Computed values

SCAN gives Mg5TiAl2 (C222) (remark: doubtful: it includes the strain energy of another functional's geometry) a formation energy referenced to the I4/mmm phases of Ti3Al and Mg3Al of 27.84 meV/atom.